First-principles data

Calculations on Ga3Al3NAs5 (Pmm2) (-1.6% biaxial strain in the (001) plane) with MACE-MPA-0 (machine-learned potential) yield a strain-induced change in total energy of 2.883 meV atom⁻¹ and an average of the two in-plane principal stresses (tension taken as positive) of -1.373 GPa. With LDA, we obtain for In2GaAlSbAs3 (Cm, No. 8) (-4.5% uniaxial deformation along [100]) a strain-induced change in total energy of 16.42 meV atom⁻¹ and a uniaxial tensile stress (negative in compression) of -4.339 GPa. With r²SCAN, we obtain for xenotime yttrium phosphate (I41/amd, No. 141) (sheared by +6.75% between the [100] and [001] axes) a strain-induced change in total energy of 13.09 meV atom⁻¹ and a shear stress component of 5.161 GPa. With PET-OMat-S (machine-learned potential), we obtain for Nb3W2Mo (P3m1, No. 156) (uniaxially strained by +1.6% along [11-20], zero transverse strain) a strain-induced change in total energy of 3.932 meV atom⁻¹ and a uniaxial tensile stress (negative in compression) of 4.524 GPa. Calculations on pyrochlore Bi2Sn2O7 (Fd-3m) (-2% uniaxial strain along [001]) with MACE-MPA-0 (machine-learned potential) yield a strain-induced change in total energy of 3.557 meV atom⁻¹ and a uniaxial tensile stress (negative in compression) of -4.072 GPa. Calculations on HgCdS2 (P63mc, No. 186) (sheared by +0.75% between the [0001] and [11-20] axes) with GGA-PBEsol yield a strain-induced change in total energy of 0.056 meV atom⁻¹ and a shear stress component of 0.103 GPa. With r²SCAN, we obtain for RuNiGeSi (Pmn21, No. 31) (uniaxially strained by -3% along [100], zero transverse strain) a strain-induced change in total energy of 10.96 meV atom⁻¹ and a uniaxial tensile stress (negative in compression) of -8.815 GPa. Calculations on SnSi4C5 (P3m1, No. 156) (+1.5% (0001) biaxial strain, out-of-plane dimension fixed) with MACE-MPA-0 (machine-learned potential) yield a strain-induced change in total energy of 7.500 meV atom⁻¹ and an average of the two in-plane principal stresses (tension taken as positive) of 6.613 GPa.